## WSSe, 2D sheet
WC results
valence band maximum below the vacuum level: 5.41 eV

## ScGe2SbS5, 2D sheet, +1% biaxial strain in its plane
SCAN results
remark: doubtful
valence band maximum below the vacuum level: 6.72 eV

## Mo3S5Te, sheet, +2% biaxial strain in its plane
DFT-PBEsol results
remark: doubtful
valence band maximum below the vacuum level: 5.24 eV

## Ga4Se3S, 2D sheet
DFT-PBE results
remark: doubtful
valence band maximum below the vacuum level: 5.94 eV

## copper tungsten sulfide, 2D sheet, +1% biaxial strain in its plane
DFT-r2SCAN results
valence band maximum below the vacuum level: 5.88 eV

## In4Te2SeS, 2D sheet, +1.5% uniaxial strain along a shortest lattice vector
r2SCAN+rVV10 results
remark: doubtful
valence band maximum below the vacuum level: 5.60 eV

## BiSc2SbSe4Te2, 2D sheet, -2% biaxial strain in its plane
DFT-r2SCAN results
remark: doubtful
valence band maximum below the vacuum level: 4.50 eV

## GaIn3Se3S, 2D sheet, -1.2% biaxial strain in its plane
DFT-PBE results
remark: doubtful
valence band maximum below the vacuum level: 5.89 eV

## BiSbS3, 2D sheet
HSE06@PBE results
valence band maximum below the vacuum level: 6.16 eV

## TaInS2Se2, 2D sheet
DFT-r2SCAN results
remark: doubtful
valence band maximum below the vacuum level: 5.94 eV

## BiSbSeTe2, 2D sheet, +4% biaxial strain in its plane
rVV10 results
remark: doubtful
valence band maximum below the vacuum level: 5.64 eV

## Sb3GaSe4Te2, 2D sheet, +1% biaxial strain in its plane
DFT-PBEsol results
remark: doubtful
valence band maximum below the vacuum level: 5.08 eV